Simulation summary

* MoGeSi (I4mm): DFT-r2SCAN G-modulus 173 GPa, Young modulus 401 GPa
* Ti2Nb3Co4CuGe5 (R3m), temperature: 300: Boltzmann equation in r2SCAN orientationally averaged κ_lat at room temperature from r2SCAN 17.9 W/(m·K), lattice thermal conductivity along the least conductive direction at room temperature (BTE, r2SCAN) 13.91 W/(m·K), ratio of κ_L in the most conductive direction to that in the least conductive at room temperature (Boltzmann transport, r²SCAN) 1.43, mean relative spectral width of the phonon modes at room temperature from Boltzmann transport theory at the r²SCAN level 0.37 %, wave-like tunneling fraction of the lattice thermal conductivity at room temperature from the Boltzmann transport equation with r2SCAN 1.47 %
* HfSn2O6 (P42/mnm), temperature: 300: Boltzmann equation in PET-MAD, on a structure that the potential relaxed and DFT didn't fractional contribution of the wave-like channel to κ_ph at room temperature from the BTE using a machine-learning potential (MLP) 1.44 %, four-phonon scattering fraction for heat-carrying phonons at room temperature (BTE, MLIP) 3.5 %, phonon mean free path at 50% cumulative lattice thermal conductivity at room temperature (BTE, machine-learning potential) 84.1 nm, phonon thermal conductivity along a at room temperature from the BTE with MLIP force constants 24.77 W/(m·K), κ_L along b at room temperature (BTE, MLIP) 24.77 W/(m·K), c-axis lattice thermal conductivity at room temperature from the Boltzmann transport equation with a machine-learned potential 26.79 W/(m·K)
* HfZr5N8 (Cm), (001)-oriented surface: DFT-r2SCAN specific surface energy 1.6 J m⁻²
* ZnGaPS (R3m): Boltzmann equation in r2SCAN wave-like tunneling fraction of the lattice thermal conductivity at room temperature from the Boltzmann transport equation with r2SCAN 0.32 %, ratio of κ_L in the most conductive direction to that in the least conductive at room temperature (Boltzmann transport, r²SCAN) 1.09, lattice thermal conductivity along the least conductive direction at room temperature (BTE, r2SCAN) 30.32 W/(m·K), mean relative spectral width of the phonon modes at room temperature from Boltzmann transport theory at the r²SCAN level 1.22 %, Tr(κ_L)/3 at room temperature from DFT (r2SCAN) and the Boltzmann transport equation 31.23 W/(m·K), direction-averaged κ_L (r2SCAN, 300 K, 20 nm grains) 4.4 W/(m·K)
* Sr3Co4Ge4 (I-43m): DFT-r2SCAN mean atomic volume 19 Å³ per atom
* TiV2O6 (Cm): r2SCAN+U G-modulus 79 GPa, Young modulus 202 GPa
* nickelous nitrate (P21/c): r2SCAN+U G-modulus 27 GPa, Young modulus 66 GPa
* ZnBeSiO4 (R-3): DFT-HSE06 theoretical band gap 5.0 eV
* CaSi2B2O8 (P-1): DFT-r2SCAN mass density 3.77 g/cc, decomposition energy (negative if stable) 161 meV per atom, E_coh 6.37 eV per atom; vs lab value: CaSi2B2O8 (danburite, Pnma): density = 3 g/cm³ (298 K)
* ZnBiSb (P41212): DFT-r2SCAN mass density 6.65 g/cc, decomposition energy (negative if stable) 59 meV per atom, E_coh 2.09 eV per atom
* Y3CCl (C2/m): DFT-r2SCAN formation energy -1.0 eV per atom
* HfZnAl2 (P4/mmm), spin-orbit: if heavy: Ziman's formula (on r2SCAN's electron-phonon coupling, with PBEsol's spin-orbit correction) temperature coefficient of the phonon-limited resistivity at room temperature (r2SCAN, with any spin-orbit correction) 0.383 % per K
* zirconium (R-3m), (0001)-oriented surface: r2SCAN+D4 vacuum work function 4.3 eV; vs lab value: Zr (phase not stated): work function = 4.1 eV (polycrystal, Richardson value with fitted prefactor, thermionic emission)
* Y6Al2O (Fm-3m): DFT-PBEsol formation energy -0.9 eV per atom
* Fe3Ag3Zn2 (P4/mmm): DFT-r2SCAN formation energy 0.0 eV per atom
* Be3Al2GeSe4 (C2): TASK theoretical band gap 2.4 eV
* CoCu3 (P-6m2): DFT-r2SCAN (remark: the magnetic order is undecided) magnetic moment per atom 0.0 μB per atom
* BiNbO4 (C2/c): DD-r2SCANH with spin-orbit coupling difference between the lowest direct and fundamental band gaps (E_dir − E_g) in DD-r2SCANH 0.08 eV
* Cs4Pb3Ge (P-43n): DFT-HSE06 theoretical band gap 1.4 eV
* CaGe3Se4 (Cm): B3LYP theoretical smallest direct band-gap energy E_g,dir 1.99 eV, mass density 4.31 g/cc
* Ca6SnO8 (Fm-3m): DFT-HSE06 formation energy -2.8 eV per atom
* PbGeTeSe (R3m): HSE06 with spin-orbit coupling HSE06 single-axis weight of the spin polarisation at the bottom of the conduction band 67 %, HSE06 spin splitting at the conduction band minimum 110 meV, E_g (HSE06+SOC) 0.59 eV, HSE06 VB-edge uniaxial spin fraction 50 %, VB-edge spin splitting Δ_v from HSE06 275 meV, HSE06 k-linear spin-splitting coefficient at the VBM 2.44 eV Å
* ZnBeSi2N4 (I-4): DFT-r2SCAN highest directional κ_L at room temperature (r2SCAN) 61.21 W/(m·K)